DFT results

Compound, Case, Method, Remark, Adsorption energy (negative if bound) [eV]
iPrOH adsorbed on α-cristobalite SiO2(101) with 2.4 OSiMe3 and 2.4 OH per nm², "coverage 0.61 per nm², intact", HSE06-D3//r2SCAN+rVV10, not checked against measurements; one of several forms of this termination, -0.80